reaction Al(CH3CH(CH2)CH3)(hfac)* → Al(hfac)* + CH3CH(CH2)CH3* on Al/Cu-terminated η2-CuAl(001) (axes b < c < a), hfac: hexafluoroacetylacetonate
functional: rev-vdW-DF2
transition-state Al–C bond length for the bond being broken: 2.92 angstrom
magnitude of the TS imaginary frequency with the slab atoms held fixed: 79 cm^-1
total net Bader charge of the adsorbed species in the TS geometry: -1.71 e
E$_{ZPE}$(TS) − E$_{ZPE}$(IS): -0.05 eV

the reaction Al(CH3CH(CH2)CH3)(acac)* → Al(acac)* + CH3CH(CH2)CH3* on Al-terminated NiAl(100), acac: acetylacetonate
functional: rev-vdW-DF2
transition-state Al–C bond length for the bond being broken: 2.87 angstrom
magnitude of the TS imaginary frequency with the slab atoms held fixed: 65 cm^-1
total net Bader charge of the adsorbed species in the TS geometry: -2.26 e
E$_{ZPE}$(TS) − E$_{ZPE}$(IS): -0.02 eV

Al(CH$_3$)$_2$Cl$_2$(a) → Al(CH$_3$)Cl$_2$(a) + CH$_3$(a), RuAl(110), Al/Ru termination
functional: rev-vdW-DF2
remark: further bonds break past the saddle
transition-state Al–C bond length for the bond being broken: 2.65 angstrom
magnitude of the TS imaginary frequency with the slab atoms held fixed: 58 cm^-1
total net Bader charge of the adsorbed species in the TS geometry: -0.50 e
E$_{ZPE}$(TS) − E$_{ZPE}$(IS): 0.00 eV

reaction Al(N(CH3)2)(Cp)* → Al(N(CH3)2)* + (Cp)* on Al-terminated D023-ZrAl3(110)
functional: rev-vdW-DF2
transition-state Al–C bond length for the bond being broken: 2.78 angstrom
magnitude of the TS imaginary frequency with the slab atoms held fixed: 58 cm^-1
total net Bader charge of the adsorbed species in the TS geometry: -1.18 e
E$_{ZPE}$(TS) − E$_{ZPE}$(IS): -0.04 eV